{"formula": "bilayer of GaSe-type GaInSe2 (Se-In-Ga-Se from the bottom) on ZrSe2 in AbC CaaC stacking", "case": "sites lettered from the bottom, anions in capitals, strained to a common lattice", "xc": "LDA", "remark": "not checked against measurements", "energy relative to AbC AbbA stacking [meV per unit cell]": 74.61, "interlayer spacing between the facing atomic planes [Å]": 3.526, "electrostatic potential step (vacuum above minus below) [mV]": 412.5}
{"formula": "ZnInGaO4", "sg": "R3m", "case": "Y on Ga's site, ordered model, neutral, 1e20 defects/cm³", "xc": "PBEsol (partly with r2SCAN force constants) + T-matrix and Boltzmann transport", "remark": "the same calculation in r2SCAN missed its lab check; the real, disordered material conducts heat much less well", "mean phonon-defect scattering rate from the force-constant change alone (2 THz) [ns⁻¹]": 4.6}
{"formula": "adsorbed CH₃CHCH₃ → adsorbed CH₃CCH₃ + adsorbed H on η2-CuAl(001) with Al/Cu termination, lattice axes labelled so that b < c < a", "xc": "rev-vdW-DF2", "remark": "this method missed its lab check", "activation barrier from the adsorbed reactant [eV]": 1.58}
{"formula": "orthorhombic (Pca2_1) Hf₀.₅Zr₀.₅O₂(001) ferroelectric capacitor with W(110) electrodes at zero bias", "case": "8 cation planes thick, ordered alloy, bcc W strained to fit the film, abrupt single-domain model, polarization counted from cubic fluorite, with 1/2 O added and 1/2 H added for each outermost cation at its top interface", "xc": "r2SCAN+rVV10", "remark": "not checked against measurements; such voltages were far off in lab checks, mostly with the wrong sign", "built-in voltage (top electron barrier minus bottom, at zero displacement field) [V]": -0.11}